compound; symmetry; theory; electron complexity factor (HSE06); m_e* (HSE06, lightest direction) [mₑ]; largest principal electron effective mass (HSE06) [mₑ]; assured n-type complexity factor calculated with the HSE06 hybrid functional; assured HSE06 electron DOS effective mass [mₑ]; HSE06 minimum same-k energy spacing from the lowest conduction band to the next near the conduction band minimum (up to 5 eV) [eV]
SrC2-II; -; HSE06; 1.3; 0.37; 1.49; 1.3; 0.58; 3.20
Mg4Zn3O7; P63, No. 173; HSE06; 1; 0.33; 0.34; 1; 0.33; 3.27